Relaxed structures from a DFT study of the Ga vacancy at the Ga core of the 90° Shockley partial in GaSb (F-43m)

They can include metastable forms and reference structures, such as a clean host or a free molecule. Learned potentials proposed many of the starting structures, and made any amorphous part.

The defect in the dipole's cell (Ga287Sb288, charge -1), relaxed in r2SCAN:
575
Lattice="21.2393 -21.3152 0.0118 23.7565 21.3152 -0.032 0 0 17.3492" pbc="T T T"
Sb 22.145 -18.208 0.025
Ga 24.624 -17.31 0.03
Sb 24.502 -14.653 0.017
Sb 16.98 -14.643 0.017
Ga 19.491 -13.754 0.019
Ga 26.968 -13.718 0.013
Sb 11.882 -11.098 0.029
Sb 19.448 -11.092 0.011
Sb 26.925 -11.074 0
Ga 21.958 -10.209 0.007
Sb 21.984 -7.549 0.001
Ga 24.49 -6.655 -0.003
Ga 31.92 -6.695 0.012
Ga 9.368 -6.55 0.032
Sb 24.603 -3.993 -0.007
Sb 31.968 -4.044 0.011
Sb 9.333 -3.863 0.038
Ga 4.185 -3.097 0.037
Sb 38.355 3.061 0.01
Sb 8.316 3.156 0.015
Ga 25.348 4.015 -0.012
Ga 40.856 4.013 -0.002
Ga 10.754 4.102 0.017
Sb 17.994 6.616 -0.008
Sb 33.091 6.605 0.025
Sb 25.486 6.674 -0.006
Ga 20.487 7.521 -0.012
Ga 35.626 7.522 -0.001
Ga 28.013 7.563 0.001
Sb 20.55 10.18 -0.003
Sb 28.074 10.231 0.001
Ga 15.609 11.049 0.022
Ga 23.041 11.093 -0.009
Ga 30.597 11.132 0.018
Sb 23.028 13.755 -0.008
Sb 30.606 13.813 0.006
Ga 18.06 14.575 -0.015
Ga 25.524 14.656 -0.006
Sb 25.438 17.316 -0.008
Ga 20.415 18.182 -0.011
Sb 3.837 -0.441 0.13
Ga 1.28 0.452 0.051
Ga 33.064 3.912 0.069
Sb 15.588 13.686 0.065
Ga 34.47 -3.259 0.187
Ga 9.035 0.551 0.18
Sb 34.99 -0.68 0.695
Sb 37.63 -0.653 1.925
Sb 30.625 -11.082 2.146
Ga 13.174 -6.553 2.119
Sb 13.199 -3.878 2.09
Ga 15.783 -3.055 2.123
Sb 31.095 -0.493 2.115
Sb 16.057 -0.402 2.1
Sb 23.691 -0.445 2.134
Ga 18.638 0.435 2.1
Ga 26.247 0.463 2.083
Ga 42.538 0.47 2.147
Sb 11.761 2.912 2.128
Sb 19.057 3.076 2.142
Sb 26.609 3.109 2.142
Ga 21.571 3.983 2.141
Ga 9.427 7.608 2.11
Sb 18.402 -18.196 2.186
Ga 20.895 -17.297 2.191
Sb 20.762 -14.645 2.183
Sb 28.203 -14.614 2.164
Ga 15.661 -13.8 2.186
Ga 23.257 -13.759 2.181
Sb 15.653 -11.113 2.177
Sb 23.207 -11.103 2.172
Ga 33.127 -10.28 2.156
Ga 10.621 -10.162 2.2
Ga 18.177 -10.212 2.181
Ga 25.696 -10.202 2.172
Sb 33.117 -7.654 2.161
Sb 10.641 -7.468 2.199
Sb 18.21 -7.539 2.181
Sb 25.716 -7.549 2.164
Ga 20.737 -6.661 2.17
Ga 28.209 -6.666 2.158
Sb 20.85 -3.998 2.169
Sb 28.299 -4.01 2.155
Sb 5.513 -3.942 2.208
Ga 38.011 -3.268 2.169
Ga 30.795 -3.151 2.182
Ga 23.375 -3.096 2.156
Ga 8.036 -2.983 2.247
Ga 5.209 0.47 2.248
Sb 4.624 3.1 2.185
Ga 36.936 3.857 2.17
Ga 29.185 3.97 2.155
Ga 7.057 4.06 2.159
Ga 14.096 4.051 2.166
Sb 21.726 6.642 2.154
Sb 29.282 6.644 2.16
Sb 36.884 6.566 2.161
Sb 14.306 6.682 2.162
Ga 16.793 7.519 2.165
Ga 31.83 7.507 2.206
Ga 24.23 7.557 2.157
Sb 16.837 10.163 2.182
Sb 24.297 10.22 2.162
Sb 31.866 10.202 2.184
Ga 19.312 11.069 2.165
Ga 26.806 11.123 2.165
Sb 19.292 13.722 2.167
Sb 26.807 13.789 2.164
Ga 21.766 14.629 2.161
Ga 29.322 14.705 2.175
Sb 21.667 17.285 2.153
Ga 24.14 18.192 2.155
Sb 23.806 20.852 2.167
Ga 35.592 -6.812 2.274
Sb 34.283 3.011 2.291
Sb 35.566 -4.181 2.376
Sb 7.851 -0.307 2.43
Ga 33.544 0.447 2.605
Sb 12.424 -0.303 3.73
Ga 29.858 0.451 4.234
Ga 38.671 0.451 4.208
Ga 10.685 4.162 4.176
Sb 16.976 -14.658 4.348
Ga 19.49 -13.767 4.348
Ga 26.969 -13.764 4.345
Sb 19.452 -11.106 4.341
Sb 26.91 -11.117 4.338
Ga 14.398 -10.169 4.339
Ga 21.96 -10.218 4.339
Ga 29.389 -10.241 4.322
Sb 21.99 -7.559 4.331
Sb 29.381 -7.609 4.327
Sb 14.412 -7.48 4.318
Ga 31.883 -6.844 4.329
Ga 24.491 -6.656 4.329
Ga 16.95 -6.602 4.341
Sb 31.883 -4.227 4.326
Sb 24.601 -4 4.318
Sb 17.02 -3.927 4.335
Ga 19.586 -3.087 4.325
Ga 27.104 -3.103 4.318
Ga 12.07 -2.868 4.316
Sb 41.249 -0.466 4.252
Sb 3.829 -0.445 4.346
Sb 19.839 -0.432 4.322
Sb 27.366 -0.448 4.288
Ga 14.897 0.411 4.35
Ga 22.424 0.45 4.302
Ga 1.303 0.456 4.328
Sb 15.374 3.07 4.267
Sb 22.811 3.097 4.305
Sb 38.325 3.094 4.323
Ga 17.856 3.963 4.317
Ga 25.348 4 4.306
Ga 40.853 3.999 4.313
Sb 18.006 6.621 4.329
Sb 25.488 6.665 4.318
Sb 10.633 6.775 4.285
Ga 20.493 7.521 4.323
Ga 35.627 7.505 4.341
Ga 13.114 7.597 4.322
Ga 28.015 7.558 4.322
Sb 13.119 10.222 4.334
Sb 20.551 10.177 4.327
Sb 28.078 10.231 4.328
Ga 23.038 11.091 4.33
Ga 30.603 11.142 4.342
Sb 23.02 13.749 4.329
Sb 30.624 13.828 4.339
Ga 18.059 14.595 4.344
Ga 25.513 14.646 4.328
Sb 25.413 17.303 4.324
Ga 20.423 18.197 4.317
Sb 22.146 -18.209 4.357
Ga 24.623 -17.311 4.364
Sb 24.493 -14.66 4.35
Sb 11.882 -11.111 4.361
Ga 9.389 -6.498 4.375
Sb 39.228 -4.072 4.362
Sb 9.433 -3.798 4.39
Ga 4.148 -3.108 4.357
Sb 30.419 3.067 4.351
Sb 8.223 3.253 4.366
Sb 33.085 6.594 4.407
Ga 15.617 11.03 4.358
Sb 15.609 13.658 4.403
Ga 34.293 -3.281 4.54
Ga 33.047 3.898 4.466
Ga 8.83 0.691 4.776
Sb 33.799 -0.687 5.064
Ga 11.111 0.63 5.774
Sb 31.142 -0.66 6.256
Sb 37.68 -0.502 6.44
Ga 42.524 0.452 6.425
Sb 11.776 3.166 6.364
Sb 18.372 -18.211 6.519
Ga 20.872 -17.316 6.524
Sb 20.749 -14.659 6.521
Sb 28.183 -14.607 6.539
Ga 15.711 -13.753 6.518
Ga 23.245 -13.773 6.52
Sb 15.679 -11.085 6.501
Sb 23.195 -11.115 6.512
Sb 30.623 -11.08 6.498
Ga 33.117 -10.25 6.515
Ga 10.621 -10.175 6.531
Ga 18.199 -10.2 6.505
Ga 25.683 -10.217 6.504
Sb 25.698 -7.567 6.501
Sb 33.112 -7.622 6.526
Sb 10.636 -7.483 6.535
Sb 18.229 -7.537 6.488
Ga 20.751 -6.656 6.493
Ga 28.189 -6.7 6.496
Ga 13.173 -6.57 6.512
Sb 28.25 -4.056 6.495
Sb 5.438 -4.006 6.526
Sb 20.864 -3.996 6.475
Sb 13.215 -3.892 6.502
Ga 30.741 -3.262 6.473
Ga 37.973 -3.169 6.511
Ga 7.932 -3.058 6.52
Ga 23.387 -3.096 6.483
Ga 15.789 -3.014 6.542
Sb 23.686 -0.444 6.46
Ga 18.601 0.44 6.532
Ga 26.207 0.48 6.462
Sb 4.597 3.11 6.533
Sb 19.085 3.079 6.481
Sb 26.583 3.121 6.485
Ga 14.262 4 6.45
Ga 21.595 3.98 6.479
Ga 29.141 4.004 6.486
Ga 37.043 3.985 6.532
Ga 7.038 4.072 6.543
Sb 21.734 6.642 6.49
Sb 14.314 6.653 6.472
Sb 29.263 6.668 6.501
Sb 36.952 6.652 6.507
Ga 16.797 7.52 6.499
Ga 24.237 7.543 6.489
Ga 31.804 7.541 6.542
Ga 9.415 7.602 6.465
Sb 16.839 10.164 6.526
Sb 24.291 10.203 6.496
Sb 31.854 10.221 6.519
Ga 19.321 11.057 6.497
Ga 26.798 11.094 6.498
Sb 19.305 13.704 6.498
Sb 26.777 13.756 6.498
Ga 21.771 14.643 6.496
Ga 29.283 14.651 6.499
Sb 21.673 17.303 6.492
Ga 24.149 18.206 6.493
Sb 23.84 20.87 6.469
Ga 35.6 -6.8 6.576
Sb 35.574 -4.168 6.646
Sb 7.338 -0.444 6.649
Ga 4.869 0.447 6.589
Sb 34.517 3.063 6.637
Sb 15.996 -0.349 6.651
Ga 35.245 0.492 6.944
Sb 11.057 -0.424 8.247
Ga 30.106 0.456 8.535
Sb 14.453 -7.539 8.648
Sb 17.105 -3.995 8.643
Ga 11.726 -3.015 8.568
Sb 19.982 -0.462 8.617
Sb 41.419 -0.464 8.641
Sb 27.514 -0.446 8.571
Ga 38.926 0.433 8.562
Ga 22.492 0.455 8.626
Sb 30.451 3.096 8.63
Ga 10.684 4.092 8.565
Sb 10.637 6.721 8.62
Ga 13.123 7.557 8.638
Sb 22.124 -18.213 8.702
Ga 24.598 -17.312 8.703
Sb 24.49 -14.654 8.694
Sb 16.982 -14.649 8.692
Ga 19.494 -13.759 8.692
Ga 26.954 -13.716 8.691
Sb 11.882 -11.105 8.702
Sb 19.451 -11.097 8.68
Sb 26.92 -11.072 8.68
Ga 14.411 -10.211 8.677
Ga 21.959 -10.21 8.679
Ga 29.406 -10.187 8.661
Sb 21.986 -7.548 8.668
Sb 29.424 -7.544 8.67
Ga 16.987 -6.655 8.664
Ga 24.491 -6.651 8.668
Ga 31.92 -6.693 8.685
Ga 9.309 -6.623 8.703
Sb 39.221 -4.098 8.657
Sb 9.224 -3.961 8.708
Sb 24.602 -3.988 8.657
Sb 31.968 -4.042 8.685
Ga 4.161 -3.106 8.709
Ga 19.649 -3.112 8.654
Ga 27.111 -3.089 8.658
Ga 1.248 0.445 8.732
Sb 8.268 3.103 8.676
Sb 22.826 3.102 8.652
Sb 38.358 3.058 8.686
Sb 15.496 3.237 8.651
Ga 33.06 3.909 8.742
Ga 25.351 4.011 8.658
Ga 40.86 4.008 8.674
Ga 17.971 4.052 8.653
Sb 33.088 6.602 8.699
Sb 18.053 6.686 8.667
Sb 25.482 6.667 8.665
Ga 28.006 7.548 8.674
Ga 35.624 7.517 8.674
Ga 20.535 7.563 8.662
Sb 13.122 10.186 8.653
Sb 20.57 10.21 8.671
Sb 28.057 10.211 8.674
Ga 15.607 11.048 8.693
Ga 23.056 11.108 8.666
Ga 30.576 11.097 8.692
Sb 15.588 13.686 8.739
Sb 23.028 13.764 8.667
Sb 30.559 13.765 8.679
Ga 18.062 14.575 8.659
Ga 25.52 14.656 8.669
Sb 25.421 17.313 8.668
Ga 20.421 18.184 8.665
Sb 3.786 -0.452 8.807
Ga 8.593 0.42 8.793
Ga 34.472 -3.257 8.861
Ga 14.923 0.672 8.942
Sb 34.993 -0.678 9.371
Ga 12.661 0.669 9.999
Sb 37.635 -0.655 10.599
Sb 13.238 -3.877 10.687
Sb 11.869 3.155 10.705
Sb 28.191 -14.626 10.839
Sb 23.205 -11.102 10.848
Sb 30.621 -11.085 10.82
Ga 33.123 -10.279 10.827
Ga 25.691 -10.196 10.849
Sb 33.115 -7.653 10.834
Sb 18.222 -7.553 10.844
Sb 25.713 -7.543 10.839
Ga 20.745 -6.665 10.841
Ga 28.205 -6.659 10.835
Ga 13.185 -6.563 10.773
Sb 20.869 -4.002 10.833
Sb 28.294 -4.003 10.831
Ga 38.012 -3.27 10.845
Ga 15.862 -3.058 10.79
Ga 23.39 -3.093 10.827
Sb 31.087 -0.491 10.787
Sb 16.413 -0.44 10.821
Sb 23.708 -0.442 10.796
Ga 18.895 0.443 10.825
Ga 26.256 0.466 10.753
Ga 42.55 0.468 10.84
Sb 19.127 3.1 10.824
Sb 26.61 3.112 10.819
Ga 36.935 3.855 10.846
Ga 7.037 4.045 10.812
Ga 21.621 3.999 10.828
Ga 29.185 3.971 10.831
Ga 14.278 4.144 10.791
Sb 29.282 6.645 10.836
Sb 36.884 6.563 10.836
Sb 21.749 6.656 10.831
Sb 14.342 6.756 10.833
Ga 9.411 7.603 10.777
Ga 16.836 7.56 10.838
Ga 24.247 7.563 10.836
Sb 24.3 10.223 10.839
Ga 19.328 11.088 10.842
Ga 26.806 11.118 10.842
Sb 19.298 13.736 10.844
Sb 26.795 13.781 10.842
Ga 21.774 14.639 10.84
Sb 21.671 17.292 10.834
Ga 24.144 18.196 10.84
Sb 18.401 -18.199 10.868
Ga 20.893 -17.3 10.875
Sb 20.76 -14.647 10.862
Ga 15.663 -13.81 10.861
Ga 23.253 -13.76 10.861
Sb 15.658 -11.125 10.851
Ga 10.624 -10.167 10.875
Ga 18.183 -10.224 10.851
Sb 10.642 -7.471 10.863
Ga 35.591 -6.813 10.948
Sb 5.474 -3.967 10.886
Ga 30.792 -3.149 10.855
Ga 7.984 -3.023 10.922
Sb 4.601 3.095 10.859
Ga 31.831 7.505 10.882
Sb 16.852 10.194 10.857
Sb 31.866 10.2 10.858
Ga 29.305 14.684 10.852
Sb 23.823 20.857 10.876
Sb 35.566 -4.182 11.05
Ga 5.111 0.454 10.957
Sb 34.279 3.011 10.966
Sb 7.697 -0.363 11.139
Ga 33.538 0.447 11.278
Sb 12.704 -0.387 12.493
Ga 12.11 -2.976 12.91
Sb 41.246 -0.466 12.934
Ga 29.854 0.452 12.912
Ga 38.668 0.45 12.884
Sb 15.415 3.097 12.936
Ga 10.655 4.122 12.894
Sb 10.645 6.749 12.928
Sb 22.152 -18.209 13.045
Sb 16.976 -14.66 13.027
Sb 24.494 -14.662 13.031
Ga 19.489 -13.768 13.026
Ga 26.969 -13.765 13.022
Sb 11.884 -11.11 13.037
Sb 19.451 -11.107 13.019
Sb 26.91 -11.117 13.012
Ga 14.401 -10.173 13.007
Ga 21.959 -10.218 13.016
Ga 29.39 -10.243 12.998
Sb 21.99 -7.558 13.008
Sb 29.38 -7.61 13.001
Sb 14.422 -7.483 12.977
Ga 31.881 -6.844 13.004
Ga 24.489 -6.653 13.006
Ga 16.969 -6.632 13.008
Ga 9.406 -6.494 13.042
Sb 31.88 -4.226 13
Sb 39.227 -4.071 13.04
Sb 17.068 -3.965 12.995
Sb 24.601 -3.995 12.997
Sb 9.441 -3.785 13.048
Ga 19.629 -3.101 12.998
Ga 27.104 -3.097 12.997
Sb 19.982 -0.452 13.044
Sb 27.36 -0.443 12.969
Ga 15.179 0.419 12.963
Ga 22.524 0.452 13.008
Sb 22.834 3.105 13
Sb 30.418 3.068 13.028
Sb 38.323 3.093 13
Sb 8.211 3.204 13.011
Ga 17.896 3.98 12.985
Ga 25.364 4.009 12.994
Ga 40.851 3.997 12.993
Sb 18.023 6.636 13.004
Sb 25.498 6.673 13
Ga 20.51 7.531 12.999
Ga 35.627 7.505 13.016
Ga 13.117 7.608 12.995
Ga 28.024 7.566 13.002
Sb 13.114 10.23 13.007
Sb 20.559 10.185 13.004
Sb 28.086 10.239 13.005
Ga 15.617 11.031 13.036
Ga 23.045 11.097 13.008
Ga 30.612 11.15 13.018
Sb 23.025 13.755 13.009
Sb 30.634 13.839 13.012
Ga 18.059 14.595 13.022
Ga 25.519 14.651 13.011
Sb 25.42 17.308 13.009
Ga 20.423 18.197 12.997
Ga 24.63 -17.315 13.05
Ga 4.156 -3.106 13.053
Sb 3.861 -0.441 13.111
Ga 1.325 0.457 13.053
Ga 33.046 3.899 13.142
Sb 33.085 6.595 13.084
Sb 15.607 13.659 13.079
Ga 34.291 -3.283 13.214
Ga 8.89 0.649 13.388
Sb 33.795 -0.69 13.737
Ga 11.193 0.642 14.371
Sb 31.14 -0.663 14.931
Ga 30.74 -3.265 15.149
Sb 37.67 -0.504 15.113
Ga 42.518 0.454 15.108
Sb 11.764 3.187 15.065
Ga 14.241 4.022 15.095
Sb 14.312 6.668 15.143
Ga 9.438 7.579 15.132
Sb 18.375 -18.209 15.198
Ga 20.876 -17.313 15.206
Sb 20.749 -14.656 15.2
Sb 28.201 -14.608 15.205
Ga 23.247 -13.771 15.198
Ga 15.708 -13.749 15.192
Sb 15.677 -11.079 15.177
Sb 23.195 -11.114 15.188
Sb 30.632 -11.097 15.163
Ga 10.627 -10.163 15.206
Ga 18.199 -10.202 15.184
Ga 25.683 -10.217 15.178
Ga 33.119 -10.249 15.194
Sb 25.697 -7.567 15.176
Sb 33.111 -7.621 15.201
Sb 10.652 -7.466 15.207
Sb 18.23 -7.54 15.173
Ga 20.752 -6.661 15.174
Ga 28.189 -6.701 15.172
Ga 13.19 -6.564 15.166
Sb 28.248 -4.058 15.171
Sb 5.488 -3.974 15.207
Sb 20.869 -4.003 15.167
Sb 13.246 -3.879 15.16
Ga 37.969 -3.169 15.186
Ga 15.831 -3.065 15.18
Ga 23.392 -3.099 15.169
Ga 7.997 -3.019 15.219
Sb 23.715 -0.449 15.181
Ga 18.688 0.44 15.204
Ga 26.228 0.482 15.163
Sb 4.636 3.111 15.213
Sb 19.07 3.083 15.169
Sb 26.593 3.125 15.172
Ga 21.589 3.985 15.166
Ga 29.148 4.009 15.168
Ga 37.041 3.986 15.206
Ga 7.079 4.071 15.211
Sb 21.733 6.645 15.17
Sb 29.269 6.674 15.18
Sb 36.951 6.654 15.183
Ga 16.798 7.521 15.172
Ga 24.24 7.55 15.169
Ga 31.81 7.55 15.22
Sb 16.839 10.165 15.202
Sb 24.299 10.211 15.174
Sb 31.861 10.232 15.196
Ga 19.32 11.056 15.174
Ga 26.809 11.109 15.176
Sb 19.305 13.703 15.175
Sb 26.801 13.774 15.176
Ga 21.77 14.642 15.175
Ga 29.313 14.679 15.18
Sb 21.675 17.302 15.17
Ga 24.15 18.206 15.175
Sb 23.832 20.868 15.163
Ga 35.599 -6.801 15.252
Sb 35.571 -4.169 15.321
Sb 16.1 -0.411 15.266
Ga 5.034 0.461 15.322
Sb 34.516 3.064 15.311
Sb 7.578 -0.387 15.44
Ga 35.238 0.492 15.618
Sb 11.764 -0.219 16.901
Ga 38.913 0.434 17.233
Ga 30.118 0.455 17.214
Ga 14.408 -10.194 17.35
Ga 29.414 -10.198 17.329
Sb 29.427 -7.553 17.34
Sb 14.443 -7.518 17.329
Ga 16.98 -6.649 17.345
Sb 39.217 -4.1 17.331
Sb 17.083 -3.989 17.341
Ga 19.63 -3.115 17.337
Ga 27.112 -3.093 17.337
Ga 11.874 -2.893 17.274
Sb 19.944 -0.465 17.339
Sb 27.529 -0.451 17.262
Sb 41.4 -0.468 17.311
Ga 14.619 0.543 17.329
Ga 22.469 0.454 17.326
Sb 15.297 3.147 17.334
Sb 22.817 3.101 17.334
Sb 30.457 3.096 17.307
Ga 17.833 3.956 17.33
Sb 10.657 6.727 17.299
Ga 13.133 7.562 17.326
Sb 13.129 10.189 17.331
